| compound | space group | case | method | remark | result |
|---|---|---|---|---|---|
| α-aluminum oxide | R-3c, no. 167 | Cu dopant on an Al site (Cu$_{\mathrm{Al}}$), off-centre Cu configuration, q = -2, n$_{def}$ = 1 × 10^20 cm^-3, phonon–electron scattering omitted, directional avg. | r²SCAN + T-matrix and Boltzmann transport | this method missed its lab check on dopants that give free carriers; may not be converged in the phonon mesh | lattice thermal conductivity at 300 K (with only the defect's mass change) 35.3 W/(m K) |
| 3C-silicon carbide | - | H dopant on a C site (H$_{\mathrm{C}}$), q = 0, 1 unpaired e⁻, off-site H, n$_{def}$ = 1 × 10²⁰ cm⁻³ | PBEsol (partly with r²SCAN force constants) + T-matrix and Boltzmann transport | the same calculation in r2SCAN missed its lab check; leaves out scattering by the defect's spin or reorientation; may not be converged in the phonon mesh; from a small supercell, whose images affect the defect strongly | lattice thermal conductivity at 300 K (free paths limited by boundaries to 20 nm) 26.6 W/(m K); lattice thermal conductivity at 300 K (free paths limited by boundaries to 100 nm) 51.5 W/(m K); lattice thermal conductivity at 300 K (free paths limited by boundaries to 1000 nm) 80.5 W/(m K) |
| diamond (carbon) | - | substitutional Na (Na$_{\mathrm{C}}$), +1 charge state with 2 unpaired e⁻, excluding scattering by free carriers | HSE06 (partly with r²SCAN force constants) + T-matrix and Boltzmann transport | the same calculation in r2SCAN missed its lab check on dopants that give free carriers; leaves out scattering by the defect's spin or reorientation; rough, as it's largely extrapolated to long waves; rough, as its spin state depends on the k-points | lattice thermal conductivity at 300 K (1e21 defects/cm³) 177 W/(m K) |
| indium gallium zinc oxide | R3m, no. 160 | Cr dopant on a Ga site (Cr$_{\mathrm{Ga}}$), orientationally averaged, ordered configuration, 1×10²⁰ cm⁻³ defects in the +1 charge state with 2 unpaired electrons each, without scattering by free carriers | r²SCAN + T-matrix and Boltzmann transport | this method missed its lab check on dopants that give free carriers; leaves out scattering by the defect's spin or reorientation; the real, disordered material conducts heat much less well | lattice thermal conductivity at 300 K (with only the defect's mass change) 24.6 W/(m K) |
| wurtzite BeO | P63mc | Cr on Be's site, charge -1, 5 unpaired electrons, no free-carrier scattering, 1e20 defects/cm³, averaged over directions | HSE06 (partly with r²SCAN force constants) + T-matrix and Boltzmann transport | the same calculation in r2SCAN missed its lab check on dopants that give free carriers; the defect's scattering is probably a little low; leaves out scattering by the defect's spin or reorientation | lattice thermal conductivity at 300 K (with only the defect's force-constant change) 177 W/(m K) |
| wurtzite aluminum nitride | P6$_{3}$mc, no. 186 | Si dopant on a N site (Si$_{\mathrm{N}}$), defects of charge -1 at 1 × 10²⁰ cm⁻³, no scattering by free electrons or holes | PBEsol (partly with r²SCAN force constants) + T-matrix and Boltzmann transport | the same calculation in r2SCAN missed its lab check on dopants that give free carriers; the defect's scattering is probably a little low; the change in the bonds probably reaches beyond the atoms calculated | lattice thermal conductivity at 300 K (perpendicular to c) 124 W/(m K); lattice thermal conductivity at 300 K (along c) 123 W/(m K) |
| cubic aluminum arsenide | - | V_As, charge state +3, free-carrier scattering neglected | PBEsol (partly with r²SCAN force constants) + T-matrix and Boltzmann transport | the same calculation in r2SCAN missed its lab check on dopants that give free carriers; the defect's scattering is probably a little low; a lower structure may have been missed; this charge state may not be the stable one | lattice thermal conductivity at 300 K (1e17 defects/cm³) 70.1 W/(m K); lattice thermal conductivity at 300 K (1e18 defects/cm³) 66.7 W/(m K); lattice thermal conductivity at 300 K (1e19 defects/cm³) 47.4 W/(m K); lattice thermal conductivity at 300 K (1e20 defects/cm³) 18.4 W/(m K); lattice thermal conductivity at 300 K (1e21 defects/cm³) 5.68 W/(m K) |
| beta-gallium(III) oxide | - | S dopant on an O site (S$_{\mathrm{O}}$), threefold-coordinated O site (two octahedral Ga neighbors), neutral charge state, defect concentration 1×10²⁰ cm⁻³, lattice parameters b < c < a | PBEsol (partly with r²SCAN force constants) + T-matrix and Boltzmann transport | the same calculation in r2SCAN missed its lab check | lattice thermal conductivity at 300 K (along a) 12.1 W/(m K); lattice thermal conductivity at 300 K (along b) 19.5 W/(m K); lattice thermal conductivity at 300 K (perpendicular to a and b) 15.9 W/(m K) |